{"compound": "Ca4NiO5", "space_group": "R-3m", "method": "r2SCAN+U", "remark": "the magnetic order is undecided", "largest site-resolved magnetic moment [Bohr magnetons]": 1.70, "magnetic polarization J [T]": 0.18, "energy by which FM order is favored over the best competing order [meV per magnetic atom]": 0.0}
{"compound": "Hf3MnIr2", "space_group": "#65", "method": "r2SCAN", "D_calc [g/cm^3]": 16.09, "formation energy ΔEcp relative to the most competing phases [meV per atom]": 43, "E_coh per atom [eV per atom]": 6.83, "N(EF) [per eV per atom]": 0.28}